Calculated properties

HSE12 predicts that a (0 0 1)-oriented surface of Ga2 Pt1 Zr1 [#62] (14.8 Å film) has a work function φ of 4.12 eV.
DFT-r2SCAN gives a neutral Sn vacancy (V_Sn) in a sheet of At4 Mg1 Sn1 (36-atom cell) a work function φ of 5.63 eV.
DFT-PBEsol gives a (112̄0)-oriented surface of Ni1 Si1 Zr1 [#186] (8.0 Å film) a work function φ of 4.16 eV.
PBEsol+SOC gives a (001)-oriented film of N1 Sc2 (about 7 Å thick, with Ti for the outermost Sc) a work function φ of 3.18 eV.
MS-PBEl gives a two-dimensional crystal of Mo1 Nb1 S4 [#59] (2 layers) a work function φ of 6.06 eV.
DFT-PBEsol gives a (112̄0)-oriented surface of Al1 Ca1 Cu1 Zn1 [#160] (4.2 Å film) a work function φ of 3.84 eV.
MVS gives a (1 0 0)-oriented surface of Ca2 Ge1 Ni2 [#15] (8.9 Å film) a work function φ of 2.89 eV.
HISS predicts that a (1 1 0)-oriented surface of Au4 Ca5 Ge1 [#123] (10.0 Å film) has a work function φ of 2.96 eV.